Simulation summary

Compound; Space group; Functional; Surface energy σ [J m-2]
(011̄2)-oriented Rb₂HfTe₃O₁₂ surface; R3̄m; r²SCAN; 1.05